Calculated properties

| Compound | Symmetry | Functional | Result | lab value |
|---|---|---|---|---|
| wurtz-stannite CdAg₂GeS₄ | - | r2SCAN+rVV10 | ρ 4.86 g/cm³; E_hull (compound itself excluded from the hull) -9 meV per atom; cohesive energy Ec 3.43 eV/atom | density 4.8334 g/cm³ (orthorhombic, Pmn2_1, X-ray density) |
| SmMg2Pt | Cmcm | r2SCAN meta-GGA | ρ 7.35 g/cm³; E_hull (compound itself excluded from the hull) -8 meV per atom; density of states at the Fermi energy 0.57 per eV per atom | - |
| Hf₆CuN₄ | No. 166 | r2SCAN meta-GGA | ρ 13.07 g/cm³; E_hull (compound itself excluded from the hull) 69 meV per atom; cohesive energy Ec 6.98 eV/atom; density of states at the Fermi energy 0.31 per eV per atom | - |
| Y3Ni13B2 | P6/mmm | r2SCAN meta-GGA | ρ 7.74 g/cm³; E_hull (compound itself excluded from the hull) 2 meV per atom; cohesive energy Ec 5.14 eV/atom; density of states at the Fermi energy 0.51 per eV per atom | - |
| V₄ZnCu₃O₁₄ | No. 1 | r2SCAN+U | ρ 3.87 g/cm³; E_hull (compound itself excluded from the hull) 1 meV per atom | - |
| lautite (CuAsS) | Pnma | r2SCAN+rVV10 | ρ 4.96 g/cm³; E_hull (compound itself excluded from the hull) -10 meV per atom; cohesive energy Ec 3.66 eV/atom; density of states at the Fermi energy 0.02 per eV per atom | CuAsS (lautite, Pna21): density 4.9 g/cm³ (measured) |
| Ra4TiAs4 | P-43n | r2SCAN+rVV10 | ρ 6.37 g/cm³; E_hull (compound itself excluded from the hull) -57 meV per atom; cohesive energy Ec 3.89 eV/atom | - |
| AlLu₃O₆ | No. 148 | r2SCAN meta-GGA | ρ 8.71 g/cm³; E_hull (compound itself excluded from the hull) 33 meV per atom; cohesive energy Ec 7.07 eV/atom | - |
| Sc₅BSe₄ | No. 87 | r2SCAN meta-GGA | ρ 4.70 g/cm³; E_hull (compound itself excluded from the hull) 27 meV per atom; cohesive energy Ec 5.27 eV/atom; density of states at the Fermi energy 0.37 per eV per atom | - |
| TaSi₂ | No. 139 | r2SCAN meta-GGA | ρ 9.05 g/cm³; cohesive energy Ec 6.14 eV/atom; density of states at the Fermi energy 0.259 per eV per atom | TaSi2 (CrSi2 type (C40), P6222): density 9.072 g/cm³ (X-ray density) |
| orthorhombic perovskite GaLaO₃ | - | r2SCAN meta-GGA | ρ 7.21 g/cm³; E_hull (compound itself excluded from the hull) -16 meV per atom; cohesive energy Ec 6.02 eV/atom | density 7.208 g/cm³ (perovskite, from unit-cell volume) |
| Ag16Mg7SbO32 | I-4 | r2SCAN meta-GGA | ρ 6.51 g/cm³; E_hull (compound itself excluded from the hull) 136 meV per atom; cohesive energy Ec 3.51 eV/atom; density of states at the Fermi energy 0.28 per eV per atom | - |
| Pb₂K₂O₃ | No. 199 | r2SCAN+rVV10 | ρ 6.18 g/cm³; E_hull (compound itself excluded from the hull) -55 meV per atom; cohesive energy Ec 3.80 eV/atom | density 5.98 g/cm³ (cubic) |
| MgCaSiO₄ olivine | - | r2SCAN+rVV10 | ρ 3.09 g/cm³; E_hull (compound itself excluded from the hull) -12 meV per atom; cohesive energy Ec 6.15 eV/atom | density 3.1 g/cm³ (monticellite) |
| CrLi₃O₄ | No. 31 | r2SCAN+U | ρ 2.73 g/cm³; E_hull (compound itself excluded from the hull) -39 meV per atom | - |
| CoZnSi₂O₆ | No. 15 | r2SCAN+U | ρ 4.16 g/cm³; E_hull (compound itself excluded from the hull) 12 meV per atom | - |